r2SCAN meta-GGA run on Ga6AlP3As4 (#8), neutral native Al interstitial, calculated in a cell of 42 atoms (remark: doubtful: a label or description may not fit the structure that was computed) finished: maximum change in position of a host atom = 2.503 Å
HSE06 hybrid DFT run on KInW2O8 (P-3m1), neutral H interstitial, 36-atom cell finished: maximum change in position of a host atom = 0.385 Å
r2SCAN meta-GGA run on CuCoCr4S8 (F-43m), neutral H interstitial, 28-atom cell finished: maximum change in position of a host atom = 0.091 Å
r2SCAN meta-GGA run on LaAlTa2O8 (#8), neutral O vacancy defect (site 4 of 8), calculated in a cell of 48 atoms finished: maximum change in position of a host atom = 0.644 Å
r2SCAN meta-GGA run on Y3Au7Ga4 (P-1), neutral Au vacancy (next to 6 Au, 2 Ga and 4 Y), 28-atom cell finished: maximum change in position of a host atom = 2.308 Å
r2SCAN meta-GGA run on SrZr2Pt2 (#139), neutral native Pt interstitial, calculated in a cell of 25 atoms finished: maximum change in position of a host atom = 0.464 Å
r2SCAN meta-GGA run on Li2IrSi3 (#194), neutral N at an interstitial site, calculated in a cell of 36 atoms finished: maximum change in position of a host atom = 0.189 Å
r²SCAN+D3(BJ) run on NbWS4 (#1), neutral H at an interstitial site, calculated in a cell of 36 atoms finished: maximum change in position of a host atom = 0.055 Å
r2SCAN meta-GGA run on Zn6STe5 (Pm), neutral Zn interstitial, 24-atom cell finished: maximum change in position of a host atom = 0.086 Å
HSE06 hybrid DFT run on Hg3S2F2 (#199), neutral native F interstitial, calculated in a cell of 28 atoms finished: maximum change in position of a host atom = 0.824 Å
r2SCAN meta-GGA run on Ti2Ta5 (#139), neutral C at an interstitial site, calculated in a cell of 35 atoms (remark: doubtful: the cell's symmetry or starting geometry may have kept it from a lower structure) finished: maximum change in position of a host atom = 0.229 Å
r2SCAN meta-GGA run on GaAlNAs (P2221), neutral Al vacancy, 32-atom cell finished: maximum change in position of a host atom = 0.491 Å
r2SCAN meta-GGA run on Ag4Cu3 (#107), neutral O at an interstitial site, calculated in a cell of 35 atoms finished: maximum change in position of a host atom = 0.448 Å
r2SCAN meta-GGA run on HfCo2P2 (#164), neutral N at an interstitial site, calculated in a cell of 30 atoms finished: maximum change in position of a host atom = 0.569 Å
r2SCAN meta-GGA run on NaLi2AcP2 (P-3m1), neutral H interstitial, 54-atom cell finished: maximum change in position of a host atom = 0.193 Å
r2SCAN meta-GGA run on Ti5Si3 (I4/mcm), neutral B interstitial, 32-atom cell finished: maximum change in position of a host atom = 0.342 Å
r2SCAN meta-GGA run on La2GeS5 (#55), neutral Li at an interstitial site, calculated in a cell of 32 atoms finished: maximum change in position of a host atom = 1.609 Å
r2SCAN meta-GGA run on WC-type ZrSe (P-6m2), neutral O interstitial, 54-atom cell finished: maximum change in position of a host atom = 0.113 Å
r2SCAN meta-GGA run on Ti2Ni3Cu3 (#155), neutral Ni-on-Cu antisite defect, calculated in a cell of 32 atoms finished: maximum change in position of a host atom = 0.054 Å
r2SCAN meta-GGA run on Fe2GaSi (P4/mmm), neutral N interstitial, 32-atom cell finished: maximum change in position of a host atom = 0.344 Å
r2SCAN meta-GGA run on CaMgCu (Pbcm), neutral Ar interstitial, 24-atom cell finished: maximum change in position of a host atom = 0.663 Å
r2SCAN meta-GGA run on Hf3Ti2Pt3 (P63/mcm), neutral Hf interstitial, 32-atom cell finished: maximum change in position of a host atom = 2.961 Å
r2SCAN meta-GGA run on La2Pd6Sn (#147), neutral native La interstitial, calculated in a cell of 27 atoms finished: maximum change in position of a host atom = 0.965 Å
r2SCAN meta-GGA run on La7Bi2SbN2 (I4/mmm), neutral O interstitial, 24-atom cell finished: maximum change in position of a host atom = 0.533 Å
r2SCAN meta-GGA run on Ru2NiB2 (#127), neutral H at an interstitial site, calculated in a cell of 40 atoms finished: maximum change in position of a host atom = 0.028 Å
DFT (PBEsol) run on LaGa6Al (P4/mmm), neutral H interstitial, 32-atom cell finished: maximum change in position of a host atom = 0.216 Å
r2SCAN meta-GGA run on Sc2HfN3 (#164), neutral C at an interstitial site, calculated in a cell of 24 atoms finished: maximum change in position of a host atom = 0.639 Å
r2SCAN meta-GGA run on KVS2O8 (#148), neutral native S interstitial, calculated in a cell of 36 atoms finished: maximum change in position of a host atom = 1.271 Å
HSE06 hybrid DFT run on Hg2Zn3S4Se (#119), neutral native Zn interstitial, calculated in a cell of 30 atoms finished: maximum change in position of a host atom = 1.500 Å
r2SCAN meta-GGA run on RaGa2SiSe6 (#1), neutral Cu at an interstitial site, calculated in a cell of 30 atoms finished: maximum change in position of a host atom = 0.372 Å
r2SCAN meta-GGA run on Ba3TiFe2O9 (#164), neutral Li at an interstitial site, calculated in a cell of 30 atoms finished: maximum change in position of a host atom = 0.361 Å
r2SCAN meta-GGA run on Ga2Al3Sb5 (#119), neutral native Sb interstitial, calculated in a cell of 30 atoms finished: maximum change in position of a host atom = 1.905 Å